Calculated properties

Within DFT-PBEsol, ordered LiSn₀.₅Ge₀.₅Se₂ (No. 8) is found to have a volume of 23.3 Å³ per atom.
Within rVV10, VSnSe₂Te₂ (No. 156) is found to have a volume of 27.1 Å³ per atom.